Relaxed structures from a DFT study of PF3 adsorbed on Ni/Si-terminated NiSi(010) (axes b < a < c)

They can include metastable forms and reference structures, such as a clean host or a free molecule. Learned potentials proposed many of the starting structures, and made any amorphous part.

A slab (F3Ni40PSi40), relaxed in rev-vdW-DF2 with the first 32 atoms held:
84
Lattice="11.2008 0 0 -5.6004 10.3126 0 0 0 22.5" pbc="T T F"
Ni 1.742 0.04 6
Ni 7.342 0.04 6
Si -0.473 0.931 6
Si 5.128 0.931 6
Ni 1.058 2.618 6
Ni 6.659 2.618 6
Si 3.273 3.509 6
Si 8.873 3.509 6
Ni 1.742 5.196 6
Ni 7.343 5.196 6
Si -0.473 6.087 6
Si 5.128 6.087 6
Ni 1.058 7.774 6
Ni 6.659 7.774 6
Si -2.328 8.666 6
Si 3.273 8.666 6
Si 2.328 1.647 7.682
Si 7.928 1.647 7.682
Ni -1.058 2.538 7.682
Ni 4.542 2.538 7.682
Si 0.473 4.225 7.682
Si 6.073 4.225 7.682
Ni -1.742 5.117 7.682
Ni 3.858 5.117 7.682
Si -3.273 6.803 7.682
Si 2.328 6.803 7.682
Ni -1.058 7.695 7.682
Ni 4.542 7.695 7.682
Si 0.473 9.382 7.682
Si 6.073 9.382 7.682
Ni -1.742 10.273 7.682
Ni 3.858 10.273 7.682
Si 5.147 0.945 9.336
Si 3.261 3.514 9.345
Si 8.86 3.523 9.345
Si -0.453 6.086 9.337
Ni 1.068 7.786 9.348
Ni 6.652 7.79 9.347
Si -2.356 8.672 9.338
Ni 1.736 0.047 9.375
Ni 7.355 0.047 9.357
Si -0.461 0.926 9.354
Ni 1.054 2.63 9.355
Ni 6.658 2.633 9.352
Ni 1.746 5.203 9.353
Ni 7.339 5.219 9.375
Si 5.132 6.11 9.351
Si 3.283 8.667 9.365
Si 7.945 1.64 11.038
Si 2.326 1.652 11.044
Ni -1.068 2.546 11.006
Ni 4.514 2.547 11.028
Si 0.461 4.228 11.04
Si 6.065 4.201 11.027
Ni -1.728 5.138 11.018
Ni 3.869 5.127 11.011
Si 2.312 6.791 11.046
Ni -1.065 7.698 10.962
Si 0.458 9.383 11.02
Ni -1.728 10.298 10.99
Ni 3.887 10.274 11.044
Si -3.28 6.842 11.079
Ni 4.53 7.688 11.082
Si 6.093 9.315 11.087
Ni 7.355 5.212 12.55
Ni 1.768 0.057 12.572
Ni 7.309 0.084 12.573
Si -0.372 0.936 12.638
Ni 6.666 2.649 12.576
Ni 1.062 2.667 12.587
Ni 1.725 5.232 12.594
Si 5.238 6.028 12.63
Ni 1.011 7.813 12.575
Si -2.3 8.665 12.635
Si 3.126 8.658 12.638
Si 5.185 0.921 12.662
Si 3.197 3.502 12.68
Si 8.808 3.477 12.657
Si -0.421 6.065 12.672
Ni 6.723 7.794 12.839
P 6.373 8.113 14.903
F 4.954 8.565 15.447
F -3.956 9.175 15.687
F 6.599 6.898 15.891

A slab (F3Ni40PSi40), relaxed in rev-vdW-DF2 with the first 32 atoms held:
84
Lattice="11.2008 0 0 -5.6004 10.3126 0 0 0 22.5" pbc="T T F"
Ni 1.742 0.04 6
Ni 7.342 0.04 6
Si -0.473 0.931 6
Si 5.128 0.931 6
Ni 1.058 2.618 6
Ni 6.659 2.618 6
Si 3.273 3.509 6
Si 8.873 3.509 6
Ni 1.742 5.196 6
Ni 7.343 5.196 6
Si -0.473 6.087 6
Si 5.128 6.087 6
Ni 1.058 7.774 6
Ni 6.659 7.774 6
Si -2.328 8.666 6
Si 3.273 8.666 6
Si 2.328 1.647 7.682
Si 7.928 1.647 7.682
Ni -1.058 2.538 7.682
Ni 4.542 2.538 7.682
Si 0.473 4.225 7.682
Si 6.073 4.225 7.682
Ni -1.742 5.117 7.682
Ni 3.858 5.117 7.682
Si -3.273 6.803 7.682
Si 2.328 6.803 7.682
Ni -1.058 7.695 7.682
Ni 4.542 7.695 7.682
Si 0.473 9.382 7.682
Si 6.073 9.382 7.682
Ni -1.742 10.273 7.682
Ni 3.858 10.273 7.682
Si -0.453 0.929 9.337
Ni 1.068 2.63 9.347
Ni 6.652 2.633 9.347
Si 8.844 3.516 9.338
Si -0.453 6.102 9.336
Si -2.339 8.67 9.346
Si 3.26 8.68 9.345
Ni 1.746 0.047 9.353
Ni 7.339 0.063 9.375
Si 5.132 0.954 9.351
Si 3.283 3.511 9.365
Ni 1.755 5.203 9.358
Ni 7.336 5.203 9.375
Si 5.139 6.082 9.354
Ni 1.058 7.789 9.352
Ni 6.654 7.786 9.355
Si 2.311 1.635 11.047
Ni -1.065 2.542 10.961
Si 0.457 4.227 11.02
Ni -1.728 5.142 10.989
Ni 3.887 5.118 11.046
Si -3.274 6.809 11.044
Si 2.345 6.796 11.038
Ni -1.086 7.704 11.028
Ni 4.532 7.703 11.006
Si 0.465 9.358 11.027
Si 6.061 9.385 11.039
Ni -1.731 10.284 11.011
Ni 3.872 10.294 11.018
Si 7.921 1.686 11.079
Ni 4.529 2.532 11.083
Si 6.093 4.159 11.086
Ni 1.724 0.076 12.594
Ni 7.355 0.057 12.551
Si 5.238 0.873 12.631
Ni 1.009 2.657 12.576
Si 3.124 3.502 12.636
Si 8.902 3.509 12.635
Ni 1.707 5.241 12.573
Ni 7.369 5.213 12.571
Si 5.23 6.094 12.637
Ni 1.065 7.806 12.576
Ni 6.663 7.825 12.587
Si -0.423 0.908 12.672
Si -0.416 6.078 12.662
Si 3.207 8.634 12.657
Si -2.403 8.659 12.68
Ni 6.723 2.638 12.839
P 6.365 2.971 14.9
F 4.952 3.46 15.43
F 7.255 4.015 15.686
F 6.552 1.757 15.896

A slab (F3Ni40PSi40), relaxed in rev-vdW-DF2 with the first 32 atoms held:
84
Lattice="11.2008 0 0 -5.6004 10.3126 0 0 0 22.5" pbc="T T F"
Ni 1.742 0.04 6
Ni 7.342 0.04 6
Si -0.473 0.931 6
Si 5.128 0.931 6
Ni 1.058 2.618 6
Ni 6.659 2.618 6
Si 3.273 3.509 6
Si 8.873 3.509 6
Ni 1.742 5.196 6
Ni 7.343 5.196 6
Si -0.473 6.087 6
Si 5.128 6.087 6
Ni 1.058 7.774 6
Ni 6.659 7.774 6
Si -2.328 8.666 6
Si 3.273 8.666 6
Si 2.328 1.647 7.682
Si 7.928 1.647 7.682
Ni -1.058 2.538 7.682
Ni 4.542 2.538 7.682
Si 0.473 4.225 7.682
Si 6.073 4.225 7.682
Ni -1.742 5.117 7.682
Ni 3.858 5.117 7.682
Si -3.273 6.803 7.682
Si 2.328 6.803 7.682
Ni -1.058 7.695 7.682
Ni 4.542 7.695 7.682
Si 0.473 9.382 7.682
Si 6.073 9.382 7.682
Ni -1.742 10.273 7.682
Ni 3.858 10.273 7.682
Si 5.16 0.921 9.337
Ni 1.032 2.626 9.338
Si 3.215 3.516 9.304
Si 5.161 6.107 9.307
Ni 6.671 7.786 9.344
Si 3.258 8.692 9.344
Ni 1.733 0.054 9.392
Ni 7.352 0.057 9.367
Si -0.48 0.934 9.362
Ni 6.678 2.631 9.378
Si 8.894 3.512 9.369
Ni 1.719 5.212 9.358
Ni 7.376 5.2 9.358
Si -0.492 6.07 9.385
Ni 1.038 7.786 9.351
Si -2.334 8.666 9.353
Ni 4.513 2.554 10.905
Ni 3.86 5.144 10.919
Si 2.338 1.697 11.043
Si 6.015 4.278 10.972
Si -3.256 6.766 11.049
Si 2.337 6.827 11.001
Ni -1.07 7.681 11.044
Ni 4.52 7.692 10.974
Si 6.06 9.344 11.031
Ni -1.739 10.279 10.999
Si 7.943 1.649 11.081
Ni -1.074 2.517 11.062
Si 0.498 4.168 11.071
Si 0.458 9.38 11.051
Ni 3.889 10.284 11.076
Ni -1.698 5.08 11.155
Ni 1.774 0.061 12.515
Ni 6.527 2.704 12.473
Ni 1.837 5.243 12.535
Ni 7.296 0.08 12.605
Si 5.149 0.931 12.625
Si 3.356 3.532 12.643
Ni 7.241 5.233 12.579
Ni 1.088 7.814 12.579
Ni 6.632 7.769 12.559
Si 3.207 8.64 12.64
Si -0.311 0.905 12.689
Ni 1.195 2.69 12.688
Si 8.679 3.491 12.733
Si -0.306 6.072 12.664
Si 5.101 6.051 12.679
Si -2.429 8.618 12.655
P 9.724 2.112 14.297
F 0.055 3.162 14.326
F 8.393 1.07 14.498
F 9.763 2.288 15.876

A slab (F3Ni40PSi40), relaxed in rev-vdW-DF2 with the first 32 atoms held:
84
Lattice="11.2008 0 0 -5.6004 10.3126 0 0 0 22.5" pbc="T T F"
Ni 1.742 0.04 6
Ni 7.342 0.04 6
Si -0.473 0.931 6
Si 5.128 0.931 6
Ni 1.058 2.618 6
Ni 6.659 2.618 6
Si 3.273 3.509 6
Si 8.873 3.509 6
Ni 1.742 5.196 6
Ni 7.343 5.196 6
Si -0.473 6.087 6
Si 5.128 6.087 6
Ni 1.058 7.774 6
Ni 6.659 7.774 6
Si -2.328 8.666 6
Si 3.273 8.666 6
Si 2.328 1.647 7.682
Si 7.928 1.647 7.682
Ni -1.058 2.538 7.682
Ni 4.542 2.538 7.682
Si 0.473 4.225 7.682
Si 6.073 4.225 7.682
Ni -1.742 5.117 7.682
Ni 3.858 5.117 7.682
Si -3.273 6.803 7.682
Si 2.328 6.803 7.682
Ni -1.058 7.695 7.682
Ni 4.542 7.695 7.682
Si 0.473 9.382 7.682
Si 6.073 9.382 7.682
Ni -1.742 10.273 7.682
Ni 3.858 10.273 7.682
Si -0.453 0.929 9.337
Ni 1.068 2.63 9.348
Ni 6.652 2.633 9.347
Si 8.844 3.516 9.338
Si -0.453 6.101 9.336
Si -2.339 8.67 9.346
Si 3.26 8.68 9.345
Ni 1.746 0.047 9.353
Ni 7.339 0.063 9.375
Si 5.132 0.954 9.351
Si 3.283 3.511 9.365
Ni 1.755 5.203 9.357
Ni 7.336 5.203 9.375
Si 5.139 6.082 9.354
Ni 1.058 7.789 9.352
Ni 6.654 7.786 9.355
Si 2.312 1.635 11.047
Ni -1.065 2.542 10.961
Si 0.458 4.227 11.02
Ni -1.728 5.142 10.989
Ni 3.886 5.118 11.045
Si -3.274 6.809 11.044
Si 2.344 6.796 11.038
Ni -1.086 7.704 11.028
Ni 4.532 7.703 11.006
Si 0.465 9.357 11.027
Si 6.061 9.385 11.039
Ni -1.731 10.284 11.012
Ni 3.872 10.294 11.018
Si 7.921 1.686 11.079
Ni 4.53 2.532 11.083
Si 6.093 4.159 11.086
Ni 1.724 0.076 12.594
Ni 7.355 0.056 12.55
Si 5.238 0.872 12.631
Ni 1.01 2.657 12.576
Si 3.125 3.502 12.637
Si 8.901 3.509 12.635
Ni 1.708 5.241 12.574
Ni 7.368 5.214 12.571
Si 5.228 6.093 12.638
Ni 1.066 7.805 12.576
Ni 6.663 7.824 12.587
Si -0.422 0.908 12.672
Si -0.416 6.078 12.662
Si 3.208 8.633 12.657
Si -2.403 8.658 12.68
Ni 6.723 2.638 12.839
P 6.367 2.962 14.902
F 4.942 3.401 15.442
F 7.227 4.037 15.682
F 6.606 1.755 15.895

A slab (F3Ni40PSi40), relaxed in rev-vdW-DF2 with the first 32 atoms held:
84
Lattice="11.2008 0 0 -5.6004 10.3126 0 0 0 22.5" pbc="T T F"
Ni 1.742 0.04 6
Ni 7.342 0.04 6
Si -0.473 0.931 6
Si 5.128 0.931 6
Ni 1.058 2.618 6
Ni 6.659 2.618 6
Si 3.273 3.509 6
Si 8.873 3.509 6
Ni 1.742 5.196 6
Ni 7.343 5.196 6
Si -0.473 6.087 6
Si 5.128 6.087 6
Ni 1.058 7.774 6
Ni 6.659 7.774 6
Si -2.328 8.666 6
Si 3.273 8.666 6
Si 2.328 1.647 7.682
Si 7.928 1.647 7.682
Ni -1.058 2.538 7.682
Ni 4.542 2.538 7.682
Si 0.473 4.225 7.682
Si 6.073 4.225 7.682
Ni -1.742 5.117 7.682
Ni 3.858 5.117 7.682
Si -3.273 6.803 7.682
Si 2.328 6.803 7.682
Ni -1.058 7.695 7.682
Ni 4.542 7.695 7.682
Si 0.473 9.382 7.682
Si 6.073 9.382 7.682
Ni -1.742 10.273 7.682
Ni 3.858 10.273 7.682
Si -0.452 0.929 9.336
Ni 1.068 2.63 9.348
Ni 6.651 2.634 9.347
Si 8.844 3.516 9.338
Si -0.454 6.102 9.336
Si -2.339 8.67 9.345
Si 3.259 8.68 9.344
Ni 1.747 0.048 9.353
Ni 7.34 0.063 9.375
Si 5.132 0.954 9.351
Si 3.283 3.512 9.364
Ni 1.755 5.204 9.358
Ni 7.336 5.203 9.376
Si 5.139 6.082 9.354
Ni 1.058 7.789 9.352
Ni 6.654 7.786 9.355
Si 2.312 1.635 11.046
Ni -1.065 2.542 10.961
Si 0.457 4.228 11.02
Ni -1.728 5.142 10.989
Ni 3.887 5.118 11.047
Si -3.274 6.81 11.044
Si 2.345 6.797 11.038
Ni -1.086 7.704 11.027
Ni 4.532 7.704 11.005
Si 0.464 9.358 11.026
Si 6.061 9.386 11.039
Ni -1.731 10.284 11.011
Ni 3.873 10.294 11.017
Si 7.922 1.687 11.078
Ni 4.53 2.532 11.081
Si 6.094 4.158 11.089
Ni 7.354 0.057 12.548
Ni 1.724 0.076 12.594
Si 5.237 0.874 12.631
Ni 1.009 2.657 12.574
Si 3.124 3.501 12.636
Si 8.903 3.51 12.634
Ni 1.707 5.242 12.572
Ni 7.369 5.213 12.573
Si 5.23 6.096 12.635
Ni 1.066 7.806 12.576
Ni 6.663 7.826 12.587
Si -0.422 0.908 12.672
Si -0.415 6.079 12.662
Si 3.208 8.635 12.657
Si -2.402 8.659 12.68
Ni 6.725 2.636 12.841
P 6.367 2.967 14.902
F 4.961 3.483 15.424
F 7.274 3.993 15.693
F 6.524 1.749 15.899
